{"compound": "HfZrC2", "space_group": "Fd-3m, No. 227", "method": "r2SCAN meta-GGA", "crystallographic density Dx [g/cm^3]": 9.54, "E_hull (compound itself excluded from the hull) [meV per atom]": 3, "energy of cohesion [eV atom⁻¹]": 7.86, "density of states at the Fermi energy [per eV per atom]": 0.12}
{"compound": "K4Pd2GeSi9S24", "space_group": "P4/n, No. 85", "method": "r2SCAN meta-GGA", "crystallographic density Dx [g/cm^3]": 2.25, "E_hull (compound itself excluded from the hull) [meV per atom]": 13, "energy of cohesion [eV atom⁻¹]": 4.08}
{"compound": "Mg2Pt6B", "space_group": "Fm-3m, No. 225", "method": "r2SCAN meta-GGA", "crystallographic density Dx [g/cm^3]": 15.49, "E_hull (compound itself excluded from the hull) [meV per atom]": -86, "energy of cohesion [eV atom⁻¹]": 5.56, "density of states at the Fermi energy [per eV per atom]": 0.47}
{"compound": "Zr2InC", "space_group": "Cmcm", "method": "r2SCAN meta-GGA", "crystallographic density Dx [g/cm^3]": 7.15, "E_hull (compound itself excluded from the hull) [meV per atom]": 71, "energy of cohesion [eV atom⁻¹]": 6.10, "density of states at the Fermi energy [per eV per atom]": 0.27, "measured": "Zr2InC (P63/mmc): density 7.1 g/cm³ (theoretical density from lattice parameters)"}
{"compound": "Ru2Si", "space_group": "Pnma, No. 62", "method": "r2SCAN meta-GGA", "crystallographic density Dx [g/cm^3]": 9.81, "E_hull (compound itself excluded from the hull) [meV per atom]": 39, "energy of cohesion [eV atom⁻¹]": 6.15, "density of states at the Fermi energy [per eV per atom]": 0.73, "measured": "density 9.75 g/cm³ (orthorhombic)"}
{"compound": "Li9NiCo5Si5O20", "space_group": "Pc, No. 7", "method": "r2SCAN+U", "crystallographic density Dx [g/cm^3]": 3.55, "E_hull (compound itself excluded from the hull) [meV per atom]": 38}
{"compound": "NaNbMo3Se6S2", "space_group": "P63/mmc, No. 194", "method": "r2SCAN+rVV10", "crystallographic density Dx [g/cm^3]": 5.38, "E_hull (compound itself excluded from the hull) [meV per atom]": 26, "energy of cohesion [eV atom⁻¹]": 4.66}
{"compound": "Ca4Ni3O10", "space_group": "Pbca", "method": "r2SCAN meta-GGA", "crystallographic density Dx [g/cm^3]": 4.35, "E_hull (compound itself excluded from the hull) [meV per atom]": 29, "energy of cohesion [eV atom⁻¹]": 5.03}
{"compound": "CsKSe2", "space_group": "Pmc21, No. 26", "method": "r2SCAN+rVV10", "crystallographic density Dx [g/cm^3]": 4.15, "E_hull (compound itself excluded from the hull) [meV per atom]": 10, "energy of cohesion [eV atom⁻¹]": 2.91}
{"compound": "Ba2Sc2O5", "space_group": "Pbam, No. 55", "method": "r2SCAN meta-GGA", "crystallographic density Dx [g/cm^3]": 5.24, "E_hull (compound itself excluded from the hull) [meV per atom]": 18, "energy of cohesion [eV atom⁻¹]": 6.35}
{"compound": "Cu3HfTa3O12", "space_group": "R-3", "method": "r2SCAN meta-GGA", "crystallographic density Dx [g/cm^3]": 8.38, "E_hull (compound itself excluded from the hull) [meV per atom]": 337, "energy of cohesion [eV atom⁻¹]": 6.17, "density of states at the Fermi energy [per eV per atom]": 0.22}
{"compound": "Zn4Be12Se15", "space_group": "I-43m, No. 217", "method": "r2SCAN+rVV10", "crystallographic density Dx [g/cm^3]": 4.69, "E_hull (compound itself excluded from the hull) [meV per atom]": 45, "energy of cohesion [eV atom⁻¹]": 3.87}
{"compound": "Ni2Pt", "space_group": "P21/m, No. 11", "method": "r2SCAN meta-GGA", "crystallographic density Dx [g/cm^3]": 13.88, "E_hull (compound itself excluded from the hull) [meV per atom]": 26, "energy of cohesion [eV atom⁻¹]": 5.07, "density of states at the Fermi energy [per eV per atom]": 0.79}
{"compound": "MgZn4Se5", "space_group": "Pmn21, No. 31", "method": "r2SCAN meta-GGA", "crystallographic density Dx [g/cm^3]": 4.99, "E_hull (compound itself excluded from the hull) [meV per atom]": 40, "energy of cohesion [eV atom⁻¹]": 2.96}
{"compound": "NaSr4GdAg6(AsO4)6", "space_group": "P1, No. 1", "method": "r2SCAN meta-GGA", "crystallographic density Dx [g/cm^3]": 5.40, "E_hull (compound itself excluded from the hull) [meV per atom]": 39, "energy of cohesion [eV atom⁻¹]": 4.51}
{"compound": "SiC3", "space_group": "I-42d, No. 122", "method": "r2SCAN+rVV10", "crystallographic density Dx [g/cm^3]": 3.38, "E_hull (compound itself excluded from the hull) [meV per atom]": 470, "energy of cohesion [eV atom⁻¹]": 6.68}